Computed values

Within DFT-r2SCAN, iron iridium silicide (Fe$_2$IrSi) (space group Immm) is found to have a Fe 3d contribution to N(E$_F$) in states per eV per Fe atom of 0.47, an Ir 5d contribution to N(E$_F$) in states per eV per Ir atom of 0.30 and a Si 3p contribution to N(E$_F$) in states per eV per Si atom of 0.17.
Within r²SCAN+U, strontium cobalt oxide (Sr$_2$CoO$_4$) (space group Pmmn) is found to have a Sr 4d contribution to N(E$_F$) in states per eV per Sr atom of 0.004, a Co 3d contribution to N(E$_F$) in states per eV per Co atom of 0.070 and an O 2p contribution to N(E$_F$) in states per eV per O atom of 0.060.
Ba$_2$Co$_2$Ge$_2$N (space group P$\bar{1}$) was studied in DFT-r2SCAN, where its Ba 5d contribution to N(E$_F$) in states per eV per Ba atom equals 0.27, its Co 3d contribution to N(E$_F$) in states per eV per Co atom equals 0.60, its Ge 4s contribution to N(E$_F$) in states per eV per Ge atom equals 0.012, its Ge 4p contribution to N(E$_F$) in states per eV per Ge atom equals 0.27 and its N 2p contribution to N(E$_F$) in states per eV per N atom equals 0.12.
Ti3VAl2 (space group Cmmm) was studied in DFT-r2SCAN, where its Ti 3d contribution to N(E$_F$) in states per eV per Ti atom equals 0.82, its V 3d contribution to N(E$_F$) in states per eV per V atom equals 1.19 and its Al 3p contribution to N(E$_F$) in states per eV per Al atom equals 0.14.
Within DFT-r2SCAN, nickel iridium sulfide (NiIr$_2$S$_4$) (space group Fd$\bar{3}$m) is found to have a Ni 3d contribution to N(E$_F$) in states per eV per Ni atom of 1.10, an Ir 5d contribution to N(E$_F$) in states per eV per Ir atom of 0.41 and a S 3p contribution to N(E$_F$) in states per eV per S atom of 0.24.
Within DFT-r2SCAN, intermetallic Rh$_2$Ir$_2$Cu (space group P$\bar{3}$m1) is found to have a Rh 4d contribution to N(E$_F$) in states per eV per Rh atom of 1.80, an Ir 5d contribution to N(E$_F$) in states per eV per Ir atom of 1.26 and a Cu 3d contribution to N(E$_F$) in states per eV per Cu atom of 0.36.
intermetallic Mn$_3$Pt (space group P$\bar{4}$m2) was studied in DFT-r2SCAN, where its Mn 3d contribution to N(E$_F$) in states per eV per Mn atom equals 0.52 and its Pt 5d contribution to N(E$_F$) in states per eV per Pt atom equals 0.15.
lanthanum iridium tin antimonide (LaIr$_2$SnSb) (space group P4/nmm) was studied in DFT-r2SCAN, where its Sb 5p contribution to N(E$_F$) in states per eV per Sb atom equals 0.19.
Within DFT-r2SCAN, Fe2RhO (space group P3m1) is found to have a Fe 3d contribution to N(E$_F$) in states per eV per Fe atom of 0.85, a Rh 4d contribution to N(E$_F$) in states per eV per Rh atom of 0.62 and an O 2p contribution to N(E$_F$) in states per eV per O atom of 0.098.
intermetallic Sc$_2$Cu$_2$Sn (space group Cmmm) was studied in DFT-r2SCAN, where its Sc 3d contribution to N(E$_F$) in states per eV per Sc atom equals 1.35, its Cu 3d contribution to N(E$_F$) in states per eV per Cu atom equals 0.099, its Sn 5s contribution to N(E$_F$) in states per eV per Sn atom equals 0.031 and its Sn 5p contribution to N(E$_F$) in states per eV per Sn atom equals 0.32.
Within DFT-r2SCAN, intermetallic Y$_3$Rh$_2$Sn$_4$ (space group C2/m) is found to have an Y 4d contribution to N(E$_F$) in states per eV per Y atom of 0.77, a Rh 4d contribution to N(E$_F$) in states per eV per Rh atom of 0.57, a Sn 5s contribution to N(E$_F$) in states per eV per Sn atom of 0.023 and a Sn 5p contribution to N(E$_F$) in states per eV per Sn atom of 0.28.
Within DFT-r2SCAN, intermetallic Nb$_4$WRh (space group P2/m) is found to have a Nb 4d contribution to N(E$_F$) in states per eV per Nb atom of 0.67, a W 5d contribution to N(E$_F$) in states per eV per W atom of 0.69 and a Rh 4d contribution to N(E$_F$) in states per eV per Rh atom of 0.60.
Ba$_4$Os$_6$O$_{18}$Cl (space group I23) was studied in DFT-r2SCAN, where its Ba 5d contribution to N(E$_F$) in states per eV per Ba atom equals 0.033, its Os 5d contribution to N(E$_F$) in states per eV per Os atom equals 0.55, its O 2p contribution to N(E$_F$) in states per eV per O atom equals 0.12 and its Cl 3p contribution to N(E$_F$) in states per eV per Cl atom equals 0.003.
intermetallic HfNiPdZn (space group F$\bar{4}$3m) was studied in DFT-r2SCAN, where its Hf 5d contribution to N(E$_F$) in states per eV per Hf atom equals 0.80, its Ni 3d contribution to N(E$_F$) in states per eV per Ni atom equals 0.57, its Pd 4d contribution to N(E$_F$) in states per eV per Pd atom equals 0.22 and its Zn 3d contribution to N(E$_F$) in states per eV per Zn atom equals 0.009.
Within DFT-r2SCAN, intermetallic Hf$_4$Rh$_3$Cu (space group I4/mmm) is found to have a Hf 5d contribution to N(E$_F$) in states per eV per Hf atom of 0.71, a Rh 4d contribution to N(E$_F$) in states per eV per Rh atom of 0.59 and a Cu 3d contribution to N(E$_F$) in states per eV per Cu atom of 0.079.
Within DFT-r2SCAN, strontium palladium germanide (SrPd$_2$Ge) (space group R$\bar{3}$m) is found to have a Sr 4d contribution to N(E$_F$) in states per eV per Sr atom of 0.33, a Pd 4d contribution to N(E$_F$) in states per eV per Pd atom of 0.28, a Ge 4s contribution to N(E$_F$) in states per eV per Ge atom of 0.040 and a Ge 4p contribution to N(E$_F$) in states per eV per Ge atom of 0.71.
Within DFT-r2SCAN, intermetallic ZrRhIr$_2$ (space group P4/mmm) is found to have a Zr 4d contribution to N(E$_F$) in states per eV per Zr atom of 0.38, a Rh 4d contribution to N(E$_F$) in states per eV per Rh atom of 0.55 and an Ir 5d contribution to N(E$_F$) in states per eV per Ir atom of 0.63.
Within DFT-r2SCAN, intermetallic La$_2$Pd$_6$Cu (space group C2/m) is found to have a La 5d contribution to N(E$_F$) in states per eV per La atom of 0.30, a La 4f contribution to N(E$_F$) in states per eV per La atom of 0.034, a Pd 4d contribution to N(E$_F$) in states per eV per Pd atom of 0.13 and a Cu 3d contribution to N(E$_F$) in states per eV per Cu atom of 0.15.
intermetallic VMo$_2$ (space group I4/mmm) was studied in DFT-r2SCAN, where its V 3d contribution to N(E$_F$) in states per eV per V atom equals 0.55 and its Mo 4d contribution to N(E$_F$) in states per eV per Mo atom equals 0.31.
LaCo$_3$SiB (space group P6/mmm) was studied in DFT-r2SCAN, where its La 5d contribution to N(E$_F$) in states per eV per La atom equals 0.28, its La 4f contribution to N(E$_F$) in states per eV per La atom equals 0.036, its Co 3d contribution to N(E$_F$) in states per eV per Co atom equals 0.34, its Si 3p contribution to N(E$_F$) in states per eV per Si atom equals 0.19 and its B 2p contribution to N(E$_F$) in states per eV per B atom equals 0.14.
Within DFT-r2SCAN, strontium aluminum germanide (Sr$_2$AlGe$_2$) (space group C2/m) is found to have a Sr 4d contribution to N(E$_F$) in states per eV per Sr atom of 0.40, an Al 3p contribution to N(E$_F$) in states per eV per Al atom of 0.35, a Ge 4s contribution to N(E$_F$) in states per eV per Ge atom of 0.036 and a Ge 4p contribution to N(E$_F$) in states per eV per Ge atom of 0.31.
Within DFT-r2SCAN, Ti$_4$SiAsN$_2$ (space group P$\bar{6}$m2) is found to have a Ti 3d contribution to N(E$_F$) in states per eV per Ti atom of 0.70, a Si 3p contribution to N(E$_F$) in states per eV per Si atom of 0.24, an As 4s contribution to N(E$_F$) in states per eV per As atom of 0.015, an As 4p contribution to N(E$_F$) in states per eV per As atom of 0.11 and a N 2p contribution to N(E$_F$) in states per eV per N atom of 0.055.
Within DFT-r2SCAN, intermetallic MnRhIr$_2$ (space group P4/mmm) is found to have a Mn 3d contribution to N(E$_F$) in states per eV per Mn atom of 0.55, a Rh 4d contribution to N(E$_F$) in states per eV per Rh atom of 0.92 and an Ir 5d contribution to N(E$_F$) in states per eV per Ir atom of 0.97.
intermetallic Sr$_3$ZnGa (space group Cmcm) was studied in r²SCAN+rVV10, where its Sr 4d contribution to N(E$_F$) in states per eV per Sr atom equals 0.54, its Zn 3d contribution to N(E$_F$) in states per eV per Zn atom equals 0.007, its Ga 4s contribution to N(E$_F$) in states per eV per Ga atom equals 0.021 and its Ga 4p contribution to N(E$_F$) in states per eV per Ga atom equals 0.93.
intermetallic V$_2$CrRh (space group P4/mmm) was studied in DFT-r2SCAN, where its V 3d contribution to N(E$_F$) in states per eV per V atom equals 0.88, its Cr 3d contribution to N(E$_F$) in states per eV per Cr atom equals 0.24 and its Rh 4d contribution to N(E$_F$) in states per eV per Rh atom equals 0.43.
intermetallic CaRh$_2$Al$_{10}$ (space group Cmcm) was studied in DFT-r2SCAN, where its Ca 3d contribution to N(E$_F$) in states per eV per Ca atom equals 0.15, its Rh 4d contribution to N(E$_F$) in states per eV per Rh atom equals 0.15 and its Al 3p contribution to N(E$_F$) in states per eV per Al atom equals 0.11.
Within DFT-r2SCAN, intermetallic Sr$_2$Ir$_2$Al (space group C2/c) is found to have a Sr 4d contribution to N(E$_F$) in states per eV per Sr atom of 0.21, an Ir 5d contribution to N(E$_F$) in states per eV per Ir atom of 0.40 and an Al 3p contribution to N(E$_F$) in states per eV per Al atom of 0.38.
barium palladium zinc arsenide (Ba$_2$Pd$_4$ZnAs$_3$) (space group P$\bar{4}$m2) was studied in DFT-r2SCAN, where its Ba 5d contribution to N(E$_F$) in states per eV per Ba atom equals 0.48, its Pd 4d contribution to N(E$_F$) in states per eV per Pd atom equals 0.42, its Zn 3d contribution to N(E$_F$) in states per eV per Zn atom equals 0.006, its As 4s contribution to N(E$_F$) in states per eV per As atom equals 0.031 and its As 4p contribution to N(E$_F$) in states per eV per As atom equals 0.65.
zirconium germanide (Zr$_5$Ge$_4$) (space group Pnma) was studied in DFT-r2SCAN, where its Zr 4d contribution to N(E$_F$) in states per eV per Zr atom equals 0.62, its Ge 4s contribution to N(E$_F$) in states per eV per Ge atom equals 0.008 and its Ge 4p contribution to N(E$_F$) in states per eV per Ge atom equals 0.083.
HfTiCAs (space group P$\bar{6}$m2) was studied in DFT-r2SCAN, where its Hf 5d contribution to N(E$_F$) in states per eV per Hf atom equals 0.75, its Ti 3d contribution to N(E$_F$) in states per eV per Ti atom equals 1.18, its C 2p contribution to N(E$_F$) in states per eV per C atom equals 0.12, its As 4s contribution to N(E$_F$) in states per eV per As atom equals 0.012 and its As 4p contribution to N(E$_F$) in states per eV per As atom equals 0.37.
Within DFT-r2SCAN, intermetallic Y$_3$Au$_8$Al$_3$ (space group C2/m) is found to have an Y 4d contribution to N(E$_F$) in states per eV per Y atom of 0.74, an Au 5d contribution to N(E$_F$) in states per eV per Au atom of 0.081 and an Al 3p contribution to N(E$_F$) in states per eV per Al atom of 0.44.
ordered Hf$_{2.5}$Ti$_{0.5}$In$_2$ (space group P4/mmm) was studied in DFT-r2SCAN, where its Hf 5d contribution to N(E$_F$) in states per eV per Hf atom equals 0.99, its Ti 3d contribution to N(E$_F$) in states per eV per Ti atom equals 0.97, its In 5s contribution to N(E$_F$) in states per eV per In atom equals 0.031 and its In 5p contribution to N(E$_F$) in states per eV per In atom equals 0.22.